* tetragonal YMnIr2Al [I-4m2, tetragonal]: AM05 (remark: not the ground state) volume per atom 17.3 Å³ per atom
* In4PN3 [P-43m]: r2SCAN volume per atom 17.9 Å³ per atom